Simulation summary

According to rev-vdW-DF2, Ba2YCu2Si2 (R-3m) has an interlayer sliding barrier of 0.37 meV/Å² and a sliding energy barrier (higher value if there are two interlayer gaps) of 0.37 meV/Å².
At the r2SCAN+rVV10 level, Ni3Te (11-20) (P6_3/mmc) (remark: perhaps lowered by a distortion) shows a surface energy σ of 0.9 J/m2.
According to HSE06, Na2CdTiSe4 (Pc) has a calculated Eg of 2.5 eV.
At the r2SCAN level, Ti3GaN (Cmcm) shows a mean atomic volume of 14 Å3/atom.